Calculated properties

Compound & Space group & Method & Result \\
\hline
Ca2(CO3)F2 & Pbcn & r2SCAN meta-GGA & m*$_{h}$,b 38 m₀; effective hole mass along the crystallographic c axis 39 m₀ \\
In$_{2}$AlCrS$_{6}$ & No. 15 & r2SCAN meta-GGA & hole effective mass m$_{h}$* at 3° from [100] 0.81 m₀; m*$_{h}$,b 1.1 m₀; hole mass 3° off the ab-plane normal 4.6 m₀ \\
C$_{8}$H$_{4}$ClNO$_{2}$ & No. 33 & r2SCAN+rVV10 & effective hole mass along the crystallographic c axis 6.7 m₀; m*$_{h}$,b 30 m₀ \\
CaSn2S3 & P-3m1 & r2SCAN meta-GGA & m* of holes parallel to the (001) plane 0.22 m₀; effective hole mass along the crystallographic c axis 0.27 m₀ \\
CaGe7N10 & Pc & r2SCAN meta-GGA & m$_{h}$* normal to the bc plane 6.9 m₀; m*$_{h}$,b 9.8 m₀; effective hole mass along the crystallographic c axis 23 m₀ \\
C$_{5}$H$_{12}$Cl$_{2}$N$_{4}$OZn & No. 2 & r2SCAN+rVV10 & hole mass 4° off [111] 4.8 m₀; hole mass 18° off [1−11] 13 m₀; hole mass 12° off [10−1] 40 m₀ \\
BaSbSe2F & P-1 & r2SCAN+rVV10 & effective mass of holes in the [110] direction 1.7 m₀; effective mass of holes in the [1−10] direction 2.4 m₀; m$_{h}$* (⊥ ab plane) 19 m₀ \\
Rb$_{2}$Nd$_{2}$ZrSe$_{6}$ & No. 12 & r2SCAN+rVV10 & m*$_{h}$,b 0.46 m₀; m$_{h}$* (∥ a) 0.56 m₀; m$_{h}$* (⊥ ab plane) 11 m₀ \\